First-principles data

When the complex formed by Al on the Zn site and Na on the Zn site in zinc oxide (charge 0, C1 symmetry, local vibrational mode: the 5th highest of 7, in a phonon gap) is calculated with r²SCAN, the angle of the motion from the c axis (for the defect's Al) is 71 degrees.